Computed values

r2SCAN gives Ca3Au9Zn2 (space group Immm) an imaginary dielectric function ε2 (interband only) at 3 eV of 6.1 and an imaginary dielectric function ε2 (interband only) at 5 eV of 5.2. r2SCAN gives IrCoGe4 (space group P4/mmm) an imaginary dielectric function ε2 (interband only) at 3 eV of 11 and an imaginary dielectric function ε2 (interband only) at 5 eV of 13. r2SCAN predicts that monoclinic V6C5 (space group C2/m) has an imaginary dielectric function ε2 (interband only) at 3 eV of 15 and an imaginary dielectric function ε2 (interband only) at 5 eV of 12. r2SCAN predicts that Zn6Ti2Sc (space group P6/mmm) has an imaginary dielectric function ε2 (interband only) at 3 eV of 9.0 and an imaginary dielectric function ε2 (interband only) at 5 eV of 16. r2SCAN predicts that ZnAu4Mg2 (space group C2/m) has an imaginary dielectric function ε2 (interband only) at 0.5 eV of 92, an imaginary dielectric function ε2 (interband only) at 0.75 eV of 53, an imaginary dielectric function ε2 (interband only) at 1 eV of 33, an imaginary dielectric function ε2 (interband only) at 1.25 eV of 28, an imaginary dielectric function ε2 (interband only) at 1.5 eV of 21 and an imaginary dielectric function ε2 (interband only) at 2 eV of 11. r2SCAN+rVV10 gives Y6BiSe5 (space group C2/m) an imaginary dielectric function ε2 (interband only) at 0.5 eV of 47, an imaginary dielectric function ε2 (interband only) at 0.75 eV of 37, an imaginary dielectric function ε2 (interband only) at 1 eV of 16, an imaginary dielectric function ε2 (interband only) at 1.25 eV of 7.7, an imaginary dielectric function ε2 (interband only) at 1.5 eV of 4.9 and an imaginary dielectric function ε2 (interband only) at 2 eV of 2.9. r2SCAN predicts that Cu4MnZr (space group F-43m) has an imaginary dielectric function ε2 (interband only) at 3 eV of 13 and an imaginary dielectric function ε2 (interband only) at 5 eV of 8.4. r2SCAN predicts that HfMg14Ca (space group P-6m2) has an imaginary dielectric function ε2 (interband only) at 0.5 eV of 176, an imaginary dielectric function ε2 (interband only) at 0.75 eV of 76, an imaginary dielectric function ε2 (interband only) at 1 eV of 52, an imaginary dielectric function ε2 (interband only) at 1.25 eV of 41, an imaginary dielectric function ε2 (interband only) at 1.5 eV of 30 and an imaginary dielectric function ε2 (interband only) at 2 eV of 16. r2SCAN predicts that Ir2MgSc (space group Fm-3m) has an imaginary dielectric function ε2 (interband only) at 3 eV of 9.2 and an imaginary dielectric function ε2 (interband only) at 5 eV of 14. r2SCAN predicts that CaMgGa4 (space group P-6m2) has an imaginary dielectric function ε2 (interband only) at 3 eV of 19 and an imaginary dielectric function ε2 (interband only) at 5 eV of 5.8. r2SCAN predicts that Sn3InZr5 (space group P6_3/mcm) has an imaginary dielectric function ε2 (interband only) at 3 eV of 14 and an imaginary dielectric function ε2 (interband only) at 5 eV of 11. r2SCAN predicts that Sn4Ga2Ba (space group Cmmm) has an imaginary dielectric function ε2 (interband only) at 0.5 eV of 104, an imaginary dielectric function ε2 (interband only) at 0.75 eV of 73, an imaginary dielectric function ε2 (interband only) at 1 eV of 49, an imaginary dielectric function ε2 (interband only) at 1.25 eV of 36, an imaginary dielectric function ε2 (interband only) at 1.5 eV of 25 and an imaginary dielectric function ε2 (interband only) at 2 eV of 18. r2SCAN predicts that Ga8ZnAg6 (space group R-3) has an imaginary dielectric function ε2 (interband only) at 3 eV of 11 and an imaginary dielectric function ε2 (interband only) at 5 eV of 3.6. r2SCAN predicts that RhMoV (space group P4/nmm) has an imaginary dielectric function ε2 (interband only) at 0.5 eV of 77, an imaginary dielectric function ε2 (interband only) at 0.75 eV of 51, an imaginary dielectric function ε2 (interband only) at 1 eV of 68, an imaginary dielectric function ε2 (interband only) at 1.25 eV of 53, an imaginary dielectric function ε2 (interband only) at 1.5 eV of 49 and an imaginary dielectric function ε2 (interband only) at 2 eV of 39. r2SCAN predicts that RuLa2P (space group Amm2) has an imaginary dielectric function ε2 (interband only) at 0.5 eV of 43, an imaginary dielectric function ε2 (interband only) at 0.75 eV of 44, an imaginary dielectric function ε2 (interband only) at 1 eV of 33, an imaginary dielectric function ε2 (interband only) at 1.25 eV of 26, an imaginary dielectric function ε2 (interband only) at 1.5 eV of 26 and an imaginary dielectric function ε2 (interband only) at 2 eV of 22. r2SCAN gives BiPd2Y2 (space group P4/mbm) an imaginary dielectric function ε2 (interband only) at 3 eV of 14 and an imaginary dielectric function ε2 (interband only) at 5 eV of 8.0. r2SCAN gives AlZn4Ag2 (space group R-3m) an imaginary dielectric function ε2 (interband only) at 0.5 eV of 128, an imaginary dielectric function ε2 (interband only) at 0.75 eV of 144, an imaginary dielectric function ε2 (interband only) at 1 eV of 105, an imaginary dielectric function ε2 (interband only) at 1.25 eV of 62, an imaginary dielectric function ε2 (interband only) at 1.5 eV of 33 and an imaginary dielectric function ε2 (interband only) at 2 eV of 16. r2SCAN predicts that Ga2PdCaSi (space group Cmcm) has an imaginary dielectric function ε2 (interband only) at 0.5 eV of 23, an imaginary dielectric function ε2 (interband only) at 0.75 eV of 37, an imaginary dielectric function ε2 (interband only) at 1 eV of 39, an imaginary dielectric function ε2 (interband only) at 1.25 eV of 26, an imaginary dielectric function ε2 (interband only) at 1.5 eV of 22 and an imaginary dielectric function ε2 (interband only) at 2 eV of 18. r2SCAN gives Ni16Mn6Si7 (space group Fm-3m) an imaginary dielectric function ε2 (interband only) at 0.5 eV of 82, an imaginary dielectric function ε2 (interband only) at 0.75 eV of 47, an imaginary dielectric function ε2 (interband only) at 1 eV of 37, an imaginary dielectric function ε2 (interband only) at 1.25 eV of 30, an imaginary dielectric function ε2 (interband only) at 1.5 eV of 27 and an imaginary dielectric function ε2 (interband only) at 2 eV of 22. r2SCAN predicts that PdTbAs (space group Pnma) has an imaginary dielectric function ε2 (interband only) at 0.5 eV of 7.4, an imaginary dielectric function ε2 (interband only) at 0.75 eV of 7.9, an imaginary dielectric function ε2 (interband only) at 1 eV of 13, an imaginary dielectric function ε2 (interband only) at 1.25 eV of 12, an imaginary dielectric function ε2 (interband only) at 1.5 eV of 14 and an imaginary dielectric function ε2 (interband only) at 2 eV of 18. r2SCAN gives C15 Ni2Yb an imaginary dielectric function ε2 (interband only) at 3 eV of 14 and an imaginary dielectric function ε2 (interband only) at 5 eV of 7.8. r2SCAN predicts that AlIrSc (space group Pnma) has an imaginary dielectric function ε2 (interband only) at 3 eV of 14 and an imaginary dielectric function ε2 (interband only) at 5 eV of 9.7. r2SCAN predicts that Ce2SnH2 (space group I4/mmm) has an imaginary dielectric function ε2 (interband only) at 0.5 eV of 26, an imaginary dielectric function ε2 (interband only) at 0.75 eV of 25, an imaginary dielectric function ε2 (interband only) at 1 eV of 25, an imaginary dielectric function ε2 (interband only) at 1.25 eV of 22, an imaginary dielectric function ε2 (interband only) at 1.5 eV of 22 and an imaginary dielectric function ε2 (interband only) at 2 eV of 16. r2SCAN gives OsHo3 (space group Pnma) an imaginary dielectric function ε2 (interband only) at 0.5 eV of 69, an imaginary dielectric function ε2 (interband only) at 0.75 eV of 48, an imaginary dielectric function ε2 (interband only) at 1 eV of 37, an imaginary dielectric function ε2 (interband only) at 1.25 eV of 26, an imaginary dielectric function ε2 (interband only) at 1.5 eV of 18 and an imaginary dielectric function ε2 (interband only) at 2 eV of 21.